First-principles data

* MnS<sub>2</sub> in Fd-3m, No. 227, (001) face, thickness t = 9.3 Å: DFT-PBEsol near-Fermi-level density of states (DOS, window half-width ≈ 0.2 eV) 0.449 states/eV per atom, spin polarization near E<sub>F</sub> -5.08 %, highest spin moment of any atom 2.508 μB
* Ru, film with its surfaces parallel to the (0001) planes, ca. 9 Å thick, outermost ruthenium exchanged for rhodium: DFT-PBEsol near-Fermi-level density of states (DOS, window half-width ≈ 0.2 eV) 1.203 states/eV per atom
* CrWSi<sub>4</sub> in C2/m, No. 12, (100) face, thickness t = 15.3 Å: rev-vdW-DF2 (remark: doubtful) near-Fermi-level density of states (DOS, window half-width ≈ 0.2 eV) 0.422 states/eV per atom
* NbWTe4 in Cm, monoclinic: DFT (LDA) near-Fermi-level density of states (DOS, window half-width ≈ 0.2 eV) 0.564 states/eV per atom
* rock-salt LaS in Fm-3m: DFT-PBE near-Fermi-level density of states (DOS, window half-width ≈ 0.2 eV) 0.552 states/eV per atom, ⟨v<sub>F</sub>⟩ 7.147 10⁵ m/s
* Nb2W2MoS10 in Cm, sheet, 2 layers: DFT (LDA) near-Fermi-level density of states (DOS, window half-width ≈ 0.2 eV) 0.360 states/eV per atom
* In<sub>4</sub>CuAg in I422, No. 97: PBE+D3(BJ) near-Fermi-level density of states (DOS, window half-width ≈ 0.2 eV) 0.379 states/eV per atom
* Pb<sub>3</sub>CdRh<sub>2</sub> in Fmm2, No. 42: DFT-PBE near-Fermi-level density of states (DOS, window half-width ≈ 0.2 eV) 0.538 states/eV per atom
* ZrTi2N3 in I4/mmm, (110) surface, 4.4 Å film: DFT-r2SCAN near-Fermi-level density of states (DOS, window half-width ≈ 0.2 eV) 0.502 states/eV per atom
* AuCu3-type Pd<sub>3</sub>La, (111) face, thickness t = 12.2 Å: DFT-PBEsol near-Fermi-level density of states (DOS, window half-width ≈ 0.2 eV) 0.332 states/eV per atom
* D022 Ga<sub>3</sub>Ta, (100) face, thickness t = 3.8 Å: DFT-PBEsol near-Fermi-level density of states (DOS, window half-width ≈ 0.2 eV) 0.906 states/eV per atom
* AlCuNi in I4mm, No. 107, (100) face, thickness t = 4.4 Å: DFT-PBE (remark: doubtful) near-Fermi-level density of states (DOS, window half-width ≈ 0.2 eV) 0.557 states/eV per atom